Calculated properties

r²SCAN gives Pr6Fe13Cd (I4/mcm, no. 140) a formation energy of 0.00 eV per atom.
r²SCAN predicts that Zr6MnS2 (P-62m, no. 189) has a formation energy of -0.75 eV per atom.
r2SCAN+U gives CeCl2F (C2/c) a formation energy of -3.30 eV per atom.
r2SCAN+rVV10 predicts that Fr2K2OI2 (I4/mmm, no. 139) has a formation energy of -1.51 eV per atom.